| Compound | Space group | System | Functional | Result |
|---|---|---|---|---|
| TaWSe2Te2 | P3m1 | - | rev-vdW-DF2 | lattice parameter a 3.488 Å; unit-cell edge length c 13.54 Å; density ρ 9.054 g/cm³; avg. NN distance rNN 2.644 Å |
| ordered Hg0.75Cd0.25S0.5Te0.5 | P4/mmm | - | DFT-PBE | lattice parameter a 4.172 Å; unit-cell edge length c 11.79 Å; density ρ 8.364 g/cm³; avg. NN distance rNN 2.866 Å; d_min(S–first shell) 2.756 Å; longest S–neighbour distance in the first coordination sphere 3.140 Å |
| BaScInSi2 | Cmmm | - | DFT-PBE | lattice parameter a 10.98 Å; b 12.05 Å; unit-cell edge length c 3.812 Å; density ρ 4.652 g/cm³; avg. NN distance rNN 2.788 Å; d_min(Sc–first shell) 2.772 Å |
| AuAgSn8 | C222 | +1.5% equibiaxial strain in (001) | DFT-PBEsol | lattice parameter a 6.603 Å; b 11.86 Å; unit-cell edge length c 6.435 Å; density ρ 8.266 g/cm³; avg. NN distance rNN 2.865 Å; d_min(Ag–first shell) 2.869 Å |